Within r²SCAN, the recoil ejection of HfF from the surface of hydroxylated monoclinic HfO2(001), with 7.6 bridging OH per nm², then modified (added HF: 5.7 per nm²) (Hf at z_top − 1.93 Å (z_top = highest atom), HfF kicked as one unit along the outward normal, bonded to the surface via 5 Hf-O and 1 Hf-F, A = 1.06 nm², T = 0 K) (remark: not checked against measurements) is found to have an energy required to fully detach neutral HfF without re-optimisation of either fragment of 20.89 eV.
The recoil ejection of O from the surface of fluorinated bixbyite In2O3(111), with 10.1 F per nm² (kick along the outward normal to the O atom, which has 4 O-In bonds to the surface and lies 2.36 Å below the highest atom, 1.78 nm² cell at 0 K) was studied in RPBE on r2SCAN geometries (remark: not checked against measurements), where its energy to remove a neutral O atom to infinity without relaxation equals 5.93 eV.
The recoil ejection of MoF from the surface of (110) surface of molybdenum, initially bare, with 4.8 fluorine atoms added per square nanometer (kick along the outward normal to the entire MoF group with the ligands it shares with neighbours, 10 Mo–Mo, 1 Mo–F and 2 F–Mo surface bonds, Mo 1.37 Å beneath the top atom, cell area 0.84 nm², 0 K) was studied in PBEsol on r2SCAN geometries (remark: the same calculation in r2SCAN missed its lab check on differences between elements' cohesive energies), where its energy required to fully detach neutral MoF without re-optimisation of either fragment equals 9.94 eV.
The recoil ejection of F from the surface of (111) surface of aluminum, initially bare, with 1.2 fluorine atoms added per square nanometer (0.83 nm² slab at 0 K, outermost F launched along the outward normal, 1 bond to substrate Al) was studied in r2SCAN+rVV10 on r2SCAN geometries (remark: the same calculation in r2SCAN missed its lab check on differences between elements' cohesive energies), where its energy to remove a neutral F atom to infinity without relaxation equals 5.29 eV.
The recoil ejection of Nb from the surface of bare Nb(100) surface (outward normal kick, outermost Nb site with 9 Nb-Nb bonds to the surface, 0.87 nm² surface cell at 0 K) was studied in r2SCAN+rVV10 on r2SCAN geometries (remark: the same calculation in r2SCAN missed its lab check on differences between elements' cohesive energies), where its energy to remove a neutral Nb atom to infinity without relaxation equals 7.34 eV.
Within PBEsol on r2SCAN geometries, the recoil ejection of In from the surface of bare InP(110) (kick 25° from the outward normal at a random open azimuth to the In atom, which has 3 In-P bonds to the surface and lies 0.64 Å below the highest atom, 1.47 nm² cell at 0 K) (remark: not checked against measurements) is found to have an energy to remove a neutral In atom to infinity without relaxation of 6.35 eV.
Within RPBE on r2SCAN geometries, the recoil ejection of W from the surface of (110) surface of tungsten, initially bare, with 7.1 hydrogen atoms added per square nanometer (kick along the outward normal to W, 10 W-W and 3 W-H bonds to the surface, 1.07 Å below the highest atom, 0.85 nm² cell at 0 K) (remark: the same calculation in r2SCAN missed its lab check on differences between elements' cohesive energies; the free atom's calculated spin isn't the real one's) is found to have an energy to remove a neutral W atom to infinity without relaxation of 9.51 eV.
The recoil ejection of H from the surface of bare p(2×2) buckled-dimer (100) surface of silicon modified by adding 1.7 HBr per square nanometer (PKA: H with 1 H–Si bond to the surface, depth from topmost atom: 0.64 Å, direction: outward normal, cell: 1.18 nm², temperature: 0 K) was studied in PBEsol on r2SCAN geometries (remark: the same calculation in r2SCAN missed its lab check on differences between elements' cohesive energies), where its energy to remove a neutral H atom to infinity without relaxation equals 3.49 eV.
Within PBEsol on r2SCAN geometries, the recoil ejection of Mo from the surface of single-layer MoS2 in which S has been replaced by O at a density of 2.9 per square nanometre (surface-normal outward recoil, Mo with 4 Mo-S / 2 Mo-O bonds to the surface, 1.66 Å below the topmost atom, lateral cell 1.40 nm², 0 K) (remark: not checked against measurements) is found to have an energy to remove a neutral Mo atom to infinity without relaxation of 15.38 eV.
The recoil ejection of F from the surface of bare p(2×2) buckled-dimer (100) surface of germanium modified by adding 3.1 HF per square nanometer (1.28 nm² slab at 0 K, outermost F launched along the outward normal, 1 bond to substrate Ge) was studied in PBEsol on r2SCAN geometries (remark: the same calculation in r2SCAN missed its lab check on differences between elements' cohesive energies), where its energy to remove a neutral F atom to infinity without relaxation equals 5.20 eV.
The recoil ejection of O from the surface of initially bare cubic TaN(100), then modified (added O: 10.4 per nm²) (O knocked outward at 0° to the surface normal, no atom higher, 2 O-Ta bonds to the substrate, 0.77 nm² supercell at 0 K) was studied in RPBE on r2SCAN geometries (remark: not checked against measurements), where its energy to remove a neutral O atom to infinity without relaxation equals 8.25 eV.
Within r2SCAN+rVV10 on r2SCAN geometries, the recoil ejection of SiF3 from the surface of rearranged form of amorphous SiO2 with OH, then modified (added HF: 5.5 per nm²) (kick along the outward normal to the group SiF3 as a whole, which has 2 Si-O bonds to the surface and whose Si lies 1.77 Å below the highest atom, 1.45 nm² cell at 0 K) (remark: not checked against measurements; a learned potential made the glass) is found to have an energy required to fully detach neutral SiF3 without re-optimisation of either fragment of 10.36 eV.
The recoil ejection of Ga(NH2) from the surface of GaN(10-10) terminated by one NH2 per surface Ga atom and one H per surface N atom (entire Ga(NH2) fragment knocked perpendicularly away from the surface, initially held by 3 Ga–N bonds with its Ga atom 2.47 Å lower than the highest atom, lateral cell area 0.99 nm², 0 K) was studied in PBEsol on r2SCAN geometries (remark: not checked against measurements), where its energy required to fully detach neutral Ga(NH2) without re-optimisation of either fragment equals 7.49 eV.
The recoil ejection of InF from the surface of surface of amorphous InGaZnO4, initially bare, with 7.7 HF per nm² added (In at z_top − 1.80 Å (z_top = highest atom), InF kicked as one unit along the outward normal, bonded to the surface via 3 In-O and 2 In-F, A = 1.16 nm², T = 0 K) was studied in r2SCAN+rVV10 on r2SCAN geometries (remark: not checked against measurements; a learned potential made the glass), where its energy required to fully detach neutral InF without re-optimisation of either fragment equals 9.68 eV.